When rhombohedral BiAlO3 (R3c) is calculated with r2SCAN+rVV10, the heat of formation is -2.35 eV per atom.
When cavoite (CaV$_3$O$_7$) is calculated with r2SCAN+U, the heat of formation is -2.72 eV per atom.
We ran r2SCAN on K$_3$Mg$_2$H$_7$ (I4/mmm, #139) and found that its heat of formation is -0.35 eV per atom.
When NaNiSn (Pnma, #62) is calculated with r2SCAN, the heat of formation is -0.13 eV per atom.
We ran r2SCAN on LaPd3S4 (Pm-3n) and found that its heat of formation is -1.12 eV per atom.
When Au2ZnGa2 (P63/mmc) is calculated with r2SCAN, the heat of formation is -0.19 eV per atom.
When Ti$_6$AuIn (Pm$\bar{3}$, #200) is calculated with r2SCAN, the heat of formation is -0.28 eV per atom.
We ran r2SCAN on Ir$_6$Sn$_5$B$_2$ (P$\bar{6}$2m, #189) and found that its heat of formation is -0.30 eV per atom.
When C$_6$H$_3$N$_2$SBr (P$\bar{1}$, #2) is calculated with r2SCAN+rVV10, the heat of formation is 0.12 eV per atom.
We ran r2SCAN on tetragonal MnV$_2$O$_4$ (I4$_1$/amd, #141) and found that its heat of formation is -2.48 eV per atom.
When LaCuOS (P4/nmm, #129) is calculated with r2SCAN, the heat of formation is -2.28 eV per atom.
When grattarolaite (Fe$_3$O$_3$(PO$_4$)) (R3m, #160) is calculated with r2SCAN+U, the heat of formation is -1.97 eV per atom.
When ZrMnSi (Pnma, #62) is calculated with r2SCAN, the heat of formation is -0.77 eV per atom.
We ran r2SCAN on Li$_2$YS$_3$ (P$\bar{1}$, #2) and found that its heat of formation is -1.70 eV per atom.
When Ba2OI2 (Ibam) is calculated with r2SCAN, the heat of formation is -2.49 eV per atom.
We ran r2SCAN on Rb$_2$LiAsO$_4$ (Cmc2$_1$, #36) and found that its heat of formation is -1.94 eV per atom.
We ran r2SCAN on OsSn (P213) and found that its heat of formation is 0.46 eV per atom.
We ran r2SCAN+rVV10 on AgPt$_2$Se$_3$ (P$\bar{3}$m1, #164) and found that its heat of formation is -0.36 eV per atom.
We ran r2SCAN on Pd$_6$CuTe (C2/m, #12) and found that its heat of formation is -0.16 eV per atom.
We ran r2SCAN+rVV10 on KMnO4 (P21/c) (spin polarization neglected) and found that its heat of formation is -1.59 eV per atom. Experiment gives KMnO4 (Pnma) a formation enthalpy of -813.4 kJ/mol (298 K).
When Li2CN2 (I4/mmm) is calculated with r2SCAN+rVV10, the heat of formation is -0.78 eV per atom.
We ran r2SCAN on HgAs2 (P-3m1) and found that its heat of formation is 0.01 eV per atom.
We ran r2SCAN on Ti$_3$Te$_4$ (P6$_3$/m, #176) and found that its heat of formation is -0.86 eV per atom.
We ran r2SCAN on Y3Pd4As4 (Immm) and found that its heat of formation is -1.12 eV per atom.